DFT results

Crystal & Space group & Theory & Result \\
\hline
La3Ti3O8Se2 & P21/m & r²SCAN+U & formation energy per atom -3.31 eV per atom \\
InIr$_2$Y$_3$ & No. 123 & r²SCAN & average Bader volume of Y 15.1 Å^3; average Bader volume of Ir 27.5 Å^3; average Bader volume of In 33.3 Å^3 \\
GaMnMoO$_6$ & No. 102 & r²SCAN+U & magnetic moment per atom 0.44 Bohr magnetons per atom \\
Ni(O2)Cl & P-1 & r²SCAN+U+rVV10 & volume 14.2 Å^3/atom \\